{"compound": "Mg at the coincidence boundary between Cu (111) and hexagonal wurtzite AlN (0001) terminated by Al", "system": "most stable site, solute coverage 1 atom per 0.72 nm², 13:9 coincidence cell, 13.9° rotation, AlN strained -2.2% and -2.2%", "method": "r²SCAN", "remark": "an idealized interface, with no sites tried inside the AlN", "shortest Mg-Cu distance from the solute [Å]": 2.58, "Bader charge of the Mg solute [e]": 1.59, "Hirshfeld magnetic moment of the Mg solute [μB]": 0.00, "Voronoi volume of the Mg solute [Å³]": 12.5}